DFT-LDA predicts that Mo6C5(110) [C2/m] (slab thickness = 8.8 Å) (remark: doubtful: it includes the strain energy of another functional's geometry) has a surface energy of 2.40 J m⁻². r²SCAN predicts that GaAl4P5(100) [Imm2] (slab thickness = 3.9 Å) has a surface energy of 0.81 J m⁻². PET-OMAD-S (machine-learned potential) gives RuCu(10-10) [R-3m] (slab thickness = 3.8 Å) a surface energy of 2.40 J m⁻². SevenNet-l3i5 (machine-learned potential) gives KAgBr2(10-10) [P-3m1] (slab thickness = 11.0 Å) a surface energy of 0.08 J m⁻². GGA-PBEsol gives CaF2-type CoSi2(111) (slab thickness = 15.3 Å) (remark: doubtful: it includes the strain energy of another functional's geometry) a surface energy of 1.69 J m⁻². GGA-PBE gives Al2PAs(11-20) [P3m1] (slab thickness = 4.0 Å) a surface energy of 0.60 J m⁻². GGA-PBEsol predicts that YAlN2(11-20) [R-3m] (slab thickness = 4.8 Å) has a surface energy of 2.33 J m⁻². DFT-LDA predicts that MgW(100) [Cmmm] (slab thickness = 11.8 Å) (remark: doubtful: it includes the strain energy of another functional's geometry) has a surface energy of 2.20 J m⁻². vdW-DF-C09 predicts that Cu2ZrP2(0001) [P-3m1] (slab thickness = 6.1 Å) (remark: doubtful: it includes the strain energy of another functional's geometry) has a surface energy of 1.19 J m⁻². r²SCAN predicts that L12 Pd3Sn(111) [Pm-3m] (slab thickness = 9.3 Å) (remark: doubtful: it includes the strain energy of another functional's geometry) has a surface energy of 1.29 J m⁻². LDA (VWN) gives MgAg2Cd(110) [Fm-3m] (slab thickness = 9.3 Å) (remark: doubtful: it includes the strain energy of another functional's geometry) a surface energy of 1.07 J m⁻². When the (110) surface of InP (F-43m) is measured, the surface energy is 0.86 J/m² ((110) face, fracture surface energy). vdW-DF2 gives ZB InP(110) (slab thickness = 16.6 Å) (remark: doubtful: it includes the strain energy of another functional's geometry) a surface energy of 0.61 J m⁻².